Computed values

crystal & system & functional & remark & net growth per cycle of cobalt at a deposition temperature of 100 °C [atoms/nm²] & net growth per cycle of silicon at a deposition temperature of 100 °C [atoms/nm²] \\
\hline
thermal-mode ALD of CoSi2, step 1 CoH(PF3)4, step 2 SiH3Cl, on the CoSi2(110) growth surface with both Co and Si in the terminating layer & doses: 10 Pa for 2 s then 100 Pa for 10 s, with 5 s purges & a mean-field microkinetic model on rev-vdW-DF2 (worse than guessing on published processes) & this model missed its lab check; growth from the precursor alone may be false; some by-products' volatility is assumed; saturation is unsure, as dense layers rebuild the surface; no growth of CoSi2; that may be false, as this functional puts deposition too far uphill & 0.00 & 0.00 \\